DFT results

LDA on r2SCAN+rVV10 geometries gives a T-phase (P42/nmc) ZrO2 (101) film with 6 layers of metal ions and vacuum on both sides (indexed on a 3.6 × 3.6 × 5.2 Å cell, 1×2 cell, bare, doped with 2 Y for Zr and 1 O vacancy per 91 Å² cell, dopants in the middle layers) (remark: not checked against measurements) an E_sol vs. Y2O3 (bixbyite, consumed) and ZrO2 (monoclinic, released) of 0.045 eV per Y and an absolute difference in vacuum-level step between the doped and undoped films of 0.20 eV.